bare RuAl (110) substrate, Cl atom (bonded to Al, and to Ru of the surface; one of 2 alike) of intact adsorbed AlMeCl2, surface coverage 1.00 nm⁻² by RPBE ΔSCF on r2SCAN+rVV10 geometries (remark: not checked against measurements; at best metastable, as a reacted form is lower) => core-level Cl 2p3/2 binding-energy shift (relative to Cl bonded to Al in gaseous AlMeCl2, after adding the adsorbate-free surface's work function) -2.44 eV
clean (110) surface of molybdenum, Cl atom (bonded to 3 Mo of the surface; one of 2 alike) of the adsorbed product of the step TiCl3* → TiCl2* + Cl* (earlier: TiCl4 dissociates at its bond to Cl), surface coverage 0.89 nm⁻² by PBEsol ΔSCF on r2SCAN+rVV10 geometries (remark: not checked against measurements; the product may have lower forms) => core-level Cl 2p3/2 binding-energy shift (relative to Cl bonded to Ti in gaseous TiCl4, after adding the adsorbate-free surface's work function) -1.86 eV
(0001) face of beta-Si₃N₄ bearing 6.0 NH₂ and 6.0 NH species per square nanometre, Cl atom (in Cl3Zr; bonded to Zr) of the adsorbed product of the step N-H* + ZrCl4 → N-ZrCl3* + HCl, surface coverage 0.67 nm⁻² by HSE06 ΔSCF on r2SCAN+rVV10 geometries (remark: not checked against measurements; the product may have lower forms) => core-level Cl 2p3/2 binding-energy shift (relative to Cl bonded to Zr in gaseous ZrCl4) -3.99 eV
amorphous SiO₂ bearing 4.1 OH groups per square nanometer, Cl atom (in ClH2OSi; bonded to Si; accepting an H bond from O) of the adsorbed product of the step O-SiHCl2* + H2O → O-SiHCl(OH)* + HCl (earlier: SiHCl3 binds at O-H and loses Cl as HCl), surface coverage 0.69 nm⁻² by PBEsol ΔSCF on r2SCAN+rVV10 geometries (remark: not checked against measurements; one small patch, and a learned potential made the glass; the surface is metastable, as it has a lower form; the product may have lower forms) => core-level Cl 2p3/2 binding-energy shift (relative to Cl bonded to Si in gaseous SiHCl3) -0.66 eV
clean (0001) surface of ruthenium, Cl atom (in Cl3Mo; bonded to Mo, and to 2 Ru of the surface) of the adsorbed product of the step MoCl4* → MoCl3* + Cl* (earlier: MoCl5 dissociates at its bond to Cl), surface coverage 0.99 nm⁻² by RPBE ΔSCF on r2SCAN+rVV10 geometries (remark: not checked against measurements; the product may have lower forms) => core-level Cl 2p3/2 binding-energy shift (relative to Cl bonded to H in gaseous HCl, after adding the adsorbate-free surface's work function) -3.77 eV
amorphous InGaZnO₄ bearing 6.9 OH groups per square nanometer, Cl atom (in Cl2HOZr; bonded to Zr; accepting an H bond from O; one of 2 alike) of the adsorbed product of the step O-ZrCl3* + H2O → O-ZrCl2(OH)* + HCl (earlier: ZrCl4 binds at O-H and loses Cl as HCl), surface coverage 0.86 nm⁻² by HSE06 ΔSCF on r2SCAN+rVV10 geometries (remark: not checked against measurements; one small patch, and a learned potential made the glass; the surface is metastable, as it has a lower form; the product may have lower forms) => core-level Cl 2p3/2 binding-energy shift (relative to Cl bonded to Zr in gaseous ZrCl4) -3.08 eV
clean (111) surface of iridium, Cl atom (bonded to Al, and to Ir of the surface) of intact adsorbed AlMe2Cl, surface coverage 0.98 nm⁻² by r2SCAN ΔSCF on r2SCAN+rVV10 geometries (remark: not checked against measurements; partly dissociated, with a bond stretched by over 18%) => core-level Cl 2p3/2 binding-energy shift (relative to Cl bonded to Al in gaseous AlMe2Cl, after adding the adsorbate-free surface's work function) -1.32 eV, initial-state part of the Cl 2p3/2 shift (relative to Cl bonded to Al in gaseous AlMe2Cl, after adding the adsorbate-free surface's work function) 1.71 eV, final-state (screening) part of the Cl 2p3/2 shift (relative to Cl bonded to Al in gaseous AlMe2Cl, after adding the adsorbate-free surface's work function) -3.03 eV
surface-hydroxylated m-ZrO₂(-111) (4.5 OH_br/nm²), Cl atom (bonded to Zr of the surface; accepting an H bond from O; one of 2 alike) of reacted SiH2Cl2 (split into SiH2 (on O) and 2 × Cl (on Zr)), surface coverage 0.75 nm⁻² by PBEsol ΔSCF on r2SCAN+rVV10 geometries (remark: not checked against measurements; other products may be lower) => core-level Cl 2p3/2 binding-energy shift (relative to Cl bonded to Si in gaseous SiH2Cl2) -4.11 eV
clean m-HfO₂(-111), Cl atom (in Cl2Hf; bonded to Hf) of the adsorbed product of the step HfCl3* → HfCl2* + Cl* (earlier: HfCl4 dissociates at its bond to Cl), surface coverage 0.76 nm⁻² by HSE06 ΔSCF on r2SCAN+rVV10 geometries (remark: not checked against measurements; the product may have lower forms) => core-level Cl 2p3/2 binding-energy shift (relative to Cl bonded to Hf in gaseous HfCl4) -2.31 eV
amorphous Al₂O₃ bearing 7.2 OH groups per square nanometer, Cl atom (bonded to B; accepting an H bond from O; one of 3 alike) of intact adsorbed BCl3, surface coverage 0.90 nm⁻² by r2SCAN ΔSCF on r2SCAN+rVV10 geometries (remark: not checked against measurements; one small patch, and a learned potential made the glass; the surface is metastable, as it has a lower form; a bond of the surface opens) => core-level Cl 2p3/2 binding-energy shift (relative to Cl bonded to B in gaseous BCl3) -2.68 eV, initial-state part of the Cl 2p3/2 shift (relative to Cl bonded to B in gaseous BCl3) -1.70 eV, final-state (screening) part of the Cl 2p3/2 shift (relative to Cl bonded to B in gaseous BCl3) -0.98 eV
bare TiN(100), Cl atom (bonded to Ti of the surface) of reacted SiH2Cl2 (split into ClH2Si (on Ti) and Cl (on Ti)), coverage 0.86 per nm² by RPBE ΔSCF on r2SCAN+rVV10 geometries (remark: not checked against measurements; other products may be lower) => core-level Cl 2p3/2 binding-energy shift (relative to Cl bonded to Si in gaseous SiH2Cl2, after adding the adsorbate-free surface's work function) -5.77 eV
NiSi(010) (clean surface, Pnma indexing, b = shortest axis), Cl atom (bonded to Si of the surface; Cl-surface Si 2.12 Å) of reacted GeCl4 (split into Cl3Ge (on Ni and Si) and Cl (on Si)), surface coverage 0.89 nm⁻² by RPBE ΔSCF on r2SCAN+rVV10 geometries (remark: not checked against measurements; the thin slab distorts; the surface is metastable, as it has a lower form; other products may be lower) => core-level Cl 2p3/2 binding-energy shift (relative to Cl bonded to Ge in gaseous GeCl4, after adding the adsorbate-free surface's work function) -3.23 eV
bare GaAs (110) substrate, Cl atom (bonded to Mo; one of 2 alike) of intact adsorbed MoO2Cl2, surface coverage 0.74 nm⁻² by HSE06 ΔSCF on r2SCAN+rVV10 geometries (remark: not checked against measurements; less sure, as electrons probably drifted into a level that the hole pulls down) => core-level Cl 2p3/2 binding-energy shift (relative to Cl bonded to Mo in gaseous MoO2Cl2) -3.21 eV
2×1-reconstructed Si(100) slab with both atoms of every dimer singly H-terminated, Cl atom (in Cl2HSi; bonded to Si; one of 2 alike) of the adsorbed product of the step Si-H* + SiHCl3 → Si-SiHCl2* + HCl, surface coverage 0.85 nm⁻² by PBEsol ΔSCF on r2SCAN+rVV10 geometries (remark: not checked against measurements; the product may have lower forms) => core-level Cl 2p3/2 binding-energy shift (relative to Cl bonded to Si in gaseous SiHCl3) -2.19 eV
bare Rh(111), Cl atom (bonded to 3 Rh of the surface) of reacted ClF3 (split into Cl (on Rh) and 3 × F (on Rh)), coverage 1.01 per nm² by r2SCAN ΔSCF on r2SCAN+rVV10 geometries (remark: not checked against measurements; other products may be lower) => core-level Cl 2p3/2 binding-energy shift (relative to Cl bonded to 3 F in gaseous ClF3, after adding the adsorbate-free surface's work function) -9.08 eV, initial-state part of the Cl 2p3/2 shift (relative to Cl bonded to 3 F in gaseous ClF3, after adding the adsorbate-free surface's work function) -4.82 eV, final-state (screening) part of the Cl 2p3/2 shift (relative to Cl bonded to 3 F in gaseous ClF3, after adding the adsorbate-free surface's work function) -4.26 eV
clean (111) surface of copper, Cl atom (bonded to 3 Cu of the surface) of reacted SiHCl3 (split into Cl2HSi (on Cu) and Cl (on Cu)), surface coverage 1.14 nm⁻² by r2SCAN ΔSCF on r2SCAN+rVV10 geometries (remark: not checked against measurements; other products may be lower) => core-level Cl 2p3/2 binding-energy shift (relative to Cl bonded to Si in gaseous SiHCl3, after adding the adsorbate-free surface's work function) -3.53 eV, initial-state part of the Cl 2p3/2 shift (relative to Cl bonded to Si in gaseous SiHCl3, after adding the adsorbate-free surface's work function) -0.18 eV, final-state (screening) part of the Cl 2p3/2 shift (relative to Cl bonded to Si in gaseous SiHCl3, after adding the adsorbate-free surface's work function) -3.35 eV